Si(100)-(2×1), with one Cl on each dimer atom, O atom (in CH2O; bonded to C, and to Si of the surface) of reacted HCHO (inserted into a surface Si-Si bond), coverage 0.85 per nm² by r²SCAN ΔSCF on r²SCAN+rVV10 geometries (remark: not checked against measurements; other products may be lower) → O 1s BE shift (reference: O attached to C in HCHO vapor) -2.09 eV, O 1s binding-energy shift excluding final-state relaxation, relative to O bound to C in gaseous HCHO 1.06 eV, electronic relaxation part of the oxygen 1s XPS shift, referenced to O attached to C in HCHO vapour -3.15 eV